Simulation summary

| Formula | Space group | Case | Functional | Remark | Result |
|---|---|---|---|---|---|
| cubic Au | Fm-3m | freestanding 0.71-nm-thick (111)-oriented thin film, slab of 3 atomic layers, ordered N adlayer (6.8 atoms/nm²) on the top surface, 300 K, transport along [1-21] | RPBE on rescaled r²SCAN geometries | not checked against measurements | width-normalised ballistic conductance for a chemical potential shift of -0.2 eV 5.06 G₀/nm; width-normalised ballistic conductance for a chemical potential shift of -0.1 eV 5.32 G₀/nm; width-normalised ballistic conductance for a chemical potential shift of +0.1 eV 4.65 G₀/nm; width-normalised ballistic conductance for a chemical potential shift of +0.2 eV 3.60 G₀/nm |
| polar Pca2₁ phase of HfO$_{2}$ with 12.5 cat.% Y and 6.25 cat.% Mo | - | no applied stress, random alloy modelled by one Hf$_{26}$Y$_{4}$Mo$_{2}$O$_{64}$ SQS, single-domain, axis convention: 1 the longest axis, 3 parallel to P on the fluorite-referenced branch | r²SCAN+rVV10 | not checked against measurements | C44 87 GPa; C55 77 GPa; C66 116 GPa |